Simulation summary

DFT (r2SCAN) run on Ba3Au/amorphous HfO2 interface (remark: a learned potential made the glass; this method failed a lab check: effective work function on HfO₂) finished: WF_eff = 3.254 eV
DFT (r2SCAN) run on largely disordered Hf3Ir/amorphous ZrO2 interface, with 2 interfacial O atoms per nm² (remark: a learned potential made the glass; this method failed its lab check) finished: WF_eff = 3.580 eV
DFT (r2SCAN) run on Be3Au/amorphous Al2O3 interface (remark: a learned potential made the glass; this method failed a lab check: effective work function on HfO₂) finished: WF_eff = 3.983 eV
DFT (r2SCAN) run on Ti3W on amorphous SiO2 (remark: a learned potential made the glass) finished: WF_eff = 3.737 eV, electrode work function (WF) after interface cleavage = 3.578 eV, work of separation with slabs frozen at the interface geometry = 3.218 J m-2